CuAuCo2N in P4/mmm, No. 123
functional: PET-OMat-S (machine-learned potential)
remark: not the ground state
shear modulus (Hill average): 70.76 GPa
Young's modulus (Hill average): 186.9 GPa
highest zone-centre vibration of the computed cell: 551.5 cm⁻¹
Poisson's ratio (Hill average): 0.321
longitudinal speed of sound in a polycrystal: 4.869 km/s
transverse speed of sound in a polycrystal: 2.501 km/s

Ga2In3Sb5 in I-4m2, No. 119
functional: LDA
remark: doubtful: it includes the strain energy of another functional's geometry
energy of formation: -0.09 eV per atom

ZrPbSe3 in Pm-3m, No. 221
functional: PBEsol
reflectance at 589 nm: 51.53 %
refractive index at 589 nm: 3.368
extinction coefficient at 589 nm: 2.952
refractive index at 193 nm: 1.289
extinction coefficient at 193 nm: 1.504

ZnNi8 in I4/mmm, No. 139
functional: PBEsol+DMFT
largest lasting moment of a d shell in the paramagnet: 0.275 μB
largest instantaneous moment of a d shell: 1.023 μB
mass enhancement of the quasiparticles: 2.137

Nb2O5 (diniobium pentoxide) in Pmma, No. 51
functional: PBEsol
mean electron mass: 0.52 electron masses
observed: Nb2O5 (phase not stated): electron mass = 3 m_e (density-of-states)

C20F18N4 in P-1, No. 2
functional: rVV10
density: 2.125 g/cm³
mean distance to the nearest neighbour: 1.345 Å
lattice constant a: 6.394 Å
lattice constant b: 8.986 Å
lattice constant c: 9.353 Å
mean distance from the F site to its first shell of neighbours: 1.353 Å

bromoform (CHBr3) in P63, No. 173, at 1.5 GPa
functional: r2SCAN+D3(BJ)
lowest optical phonon at the zone centre (negative if imaginary): 47.13 cm⁻¹

Pd5Cu3 in P4/mmm, +0.75% shear strain between [100] and [001]
functional: r²SCAN
density of states within about 0.2 eV of the Fermi level: 0.947 states/eV per atom
energy relative to the unstrained cell: 0.220 meV/atom
shear stress: 0.681 GPa